DFT results

Crystal & Space group & Method & Remark & Energy of mixing from VRu and ZrRu in the Pm-3m structure [meV/atom] \\
\hline
Ru4 V1 Zr3 & Im-3m & LDA (VWN) & doubtful: it includes the strain energy of another functional's geometry & 92.68 \\